Computed values

At the DFT-PBEsol level, Ni substituting for Co (6-fold site) in YCo5 [P6/mmm] (6.67% Ni) shows a unit cell dimension a of 4.828 angstrom, a unit-cell edge length c of 3.895 angstrom, a mean dopant-site bond length (CN = 6) of 2.395 angstrom and a relative change in volume per atom of 0.039 %.

At the DFT-r2SCAN level, substitutional sulfur on the oxygen site (site 2 of 4) in monoclinic ScCu4In3O8 [P2/m] (1 of 16 replaced) shows a unit cell dimension a of 5.728 angstrom, a b of 3.321 angstrom, a unit-cell edge length c of 11.52 angstrom, an average nearest-neighbor distance at the doped site of 2.117 angstrom and a relative change in volume per atom of 1.634 %.

According to DFT-r2SCAN, rhombohedral CaIn2SnO6 [R3] has a unit cell dimension a of 5.543 angstrom and a unit-cell edge length c of 14.77 angstrom.

At the DFT-r2SCAN level, rhombohedral Mo3Se4 [R-3] shows a unit cell dimension a of 9.704 angstrom and a unit-cell edge length c of 11.38 angstrom. Measurements on it find a = 9.54, c = 11.21 Å.

According to DFT-r2SCAN, Zn substituting for Al in InGaAlSb3 [Amm2] (1 in 4) has a unit cell dimension a of 16.71 angstrom, a b of 5.846 angstrom, a unit-cell edge length c of 6.163 angstrom, a mean dopant-site bond length (CN = 8) of 3.041 angstrom and a relative change in volume per atom of -0.408 %.

At the DFT-r2SCAN level, substitutional titanium on the aluminum site (site 6 of 6) in trigonal Al6As5Sb [P3m1] (1 of 24 replaced) shows a unit cell dimension a of 4.080 angstrom, a unit-cell edge length c of 20.00 angstrom, a mean dopant-site bond length (CN = 4) of 2.520 angstrom and a relative change in volume per atom of 0.469 %.

At the DFT-r2SCAN level, Mg substituting for In in InAl4P5 [Cm] (1 in 5) shows a unit cell dimension a of 13.05 angstrom, a b of 3.901 angstrom, a unit-cell edge length c of 9.642 angstrom, a mean dopant-site bond length (CN = 4) of 2.510 angstrom and a relative change in volume per atom of -0.212 %.

According to DFT-r2SCAN, SrAgIn2 [R-3m] has a unit cell dimension a of 4.709 angstrom, a unit-cell edge length c of 17.94 angstrom, a density of 6.149 g/cm³, an avg. NN distance r_NN of 3.000 angstrom and a minimum interatomic distance of 2.842 angstrom.

At the DFT-r2SCAN level, Cd substituting for Ag in AgCu4Al3 [Pmma] (1 in 4) shows a unit cell dimension a of 8.554 angstrom, a b of 5.568 angstrom, a unit-cell edge length c of 4.499 angstrom, a mean dopant-site bond length (CN = 12) of 2.733 angstrom and a relative change in volume per atom of 0.726 %.

According to DFT-PBEsol, As substituting for N in Co3N [P6322] (16.7% As) has a unit cell dimension a of 4.580 angstrom, a unit-cell edge length c of 4.345 angstrom, a mean dopant-site bond length (CN = 6) of 2.199 angstrom and a relative change in volume per atom of 6.961 %.

According to DFT-r2SCAN, Mo substituting for W (site 1 of 3) in W2N3 [Cm] (1 in 12) has a unit cell dimension a of 4.990 angstrom, a b of 8.588 angstrom, a unit-cell edge length c of 5.336 angstrom, a mean dopant-site bond length (CN = 6) of 2.081 angstrom and a relative change in volume per atom of -0.154 %.

At the DFT-r2SCAN level, substitutional indium on the silicon site in tetragonal PtPdSi [P4/nmm] (1 of 8 replaced) shows a unit cell dimension a of 3.816 angstrom, a unit-cell edge length c of 6.342 angstrom, a mean dopant-site bond length (CN = 9) of 2.779 angstrom and a relative change in volume per atom of 2.253 %.

At the DFT-r2SCAN level, orthorhombic SrGaP [Pnma] shows a unit cell dimension a of 7.271 angstrom, a b of 4.608 angstrom and a unit-cell edge length c of 8.719 angstrom.

According to DFT-r2SCAN, tetragonal Na3GaI4 [I4/mmm] has a unit cell dimension a of 6.501 angstrom and a unit-cell edge length c of 13.02 angstrom.

At the r2SCAN+rVV10 level, substitutional silicon on the germanium site in orthorhombic germanium selenide (1 of 16 replaced) shows a unit cell dimension a of 10.97 angstrom, a b of 3.782 angstrom, a unit-cell edge length c of 4.572 angstrom, a mean dopant-site bond length (CN = 3) of 2.456 angstrom and a relative change in volume per atom of -0.408 %.

At the r2SCAN+D3(BJ) level, Si substituting for Sb (site 1 of 2) in Sb2S3 [P21/c] (1 in 16) shows a unit cell dimension a of 4.253 angstrom, a b of 9.802 angstrom, a unit-cell edge length c of 13.13 angstrom, a mean dopant-site bond length (CN = 3) of 2.149 angstrom and a relative change in volume per atom of -0.670 %.